{"formula": "3C-SiC", "sg": "F-43m", "case": "Au on Si's site, 3C polytype, charge -1, spin 1, about C3v symmetry, nucleus: C with 4 Si at 1.87 to 1.90 Å, 4.78 Å from the atom with the most spin, mean of 6 alike", "xc": "r2SCAN on HSE06 geometries", "remark": "the ground state is unsure; in a test radical the isotropic part was over 25% off the all-electron value", "A_iso(¹³C) [MHz]": 10.3, "¹³C anisotropic hyperfine parameter b (A∥ = a + 2b) [MHz]": 1.86}
{"formula": "a-MgSiO3", "case": "reaction Si-O + H2 → Si-H + H-O of one molecule with one Si-O bond, at one 1.65 Å bond picked for a low transition state, with the attacked Si bonded to 4 O, and the leaving O to 1 Si and 2 Mg at angles of 93° and 113° to the bond, in the product", "xc": "r2SCAN+rVV10", "remark": "a learned potential made the glass; other bonds change too", "internuclear distance r between the attacked silicon and the leaving oxygen [Å]": 2.93, "Si–H attack distance (target atom to the attacking atom of the molecule) [Å]": 1.51, "d(H_attacking–H_transferred) [Å]": 2.14, "distance between the leaving-group oxygen and the transferring hydrogen [Å]": 0.96}